Simulation summary

Crystal & Space group & System & Functional & Remark & Formation enthalpy [eV atom⁻¹] & experimental value \\
\hline
WP (tungsten phosphide) & P6$_3$mc & - & PBE & - & 0.12 & - \\
In$_2$GaAl$_3$N$_6$ & P31c & - & PET-MAD-S 1.6+D3(BJ) (machine-learned potential) & - & -0.94 & - \\
ScBa$_2$BiO$_6$ & Fm-3m & P4/mmm order with 100% unlike pairs & r²SCAN+rVV10 & doubtful: it includes the strain energy of another functional's geometry & -2.79 & - \\
Eu$_2$Zn$_{15}$Ge$_2$ & R-3m & - & PBE+U & - & -0.17 & - \\
BeZn$_4$S$_5$ & I-4m2 & - & LAK & doubtful: it includes the strain energy of another functional's geometry & -1.11 & - \\
AlGaAsN & I2$_1$2$_1$2$_1$ & - & PBEsol & - & -0.53 & - \\
ordered Hf$_{0.5}$Zr$_{0.5}$O$_2$ & P4/nbm & - & RPBE & - & -3.27 & - \\
Li2SrTa2S7 & I4/mmm & - & PBE & - & -1.14 & - \\
Ga$_2$InN$_3$ & P-3m1 & - & PET-MAD-S 1.6 (machine-learned potential) & - & -0.06 & - \\
corundum-type In2O3 & R-3c & - & PBEsol & - & -1.66 & formation enthalpy -925.92 kJ/mol (α, 298 K) \\
Ru$_3$Si$_2$ & P-6m2 & - & AM05 & - & -0.14 & - \\
Hf$_6$TaSi$_7$ & C2/m & - & PET-OMat-S (machine-learned potential) & - & -0.49 & - \\
ordered W$_{0.5}$Mo$_{1.5}$IrPt & Pmm2 & - & PET-OMat-S (machine-learned potential) & - & -0.33 & - \\
KScHf$_2$O$_6$ & Amm2 & - & SCAN & doubtful: it includes the strain energy of another functional's geometry & -3.46 & - \\
Sr$_4$Bi$_2$O & I4/mmm & - & r²SCAN+rVV10 & doubtful: it includes the strain energy of another functional's geometry & -1.75 & - \\
Rb$_2$NiF$_6$ (rubidium hexafluoronickelate(IV)) & Fm-3m & - & r²SCAN & doubtful: it includes the strain energy of another functional's geometry & -2.47 & - \\